DFT results

Compound	System	Theory	Remark	¹⁷O quadrupole coupling C_Q (eQV_zz/h) [MHz]	Quadrupolar asymmetry parameter η_Q
a-InGaZnO4 (cooling rate 270 K/ps)	O atom (bonded to 1 Ga and 2 Zn; 2.74 Å from the defect) at an O vacancy holding one H (charge +1; as H on metal; the missing O was bonded to 1 Ga and 3 Zn; nearest metals Ga at 1.8 Å, Zn at 2.1 Å, Zn at 2.3 Å, Zn at 2.8 Å and Zn at 2.9 Å)	r²SCAN	such values missed their lab check; a learned potential made the glass	4.63	0.72